Compound & Symmetry & Method & States at the Fermi level [per eV per atom] \\
\hline
Pd7InSb2As2 & I4/mmm & r²SCAN & 0.33 \\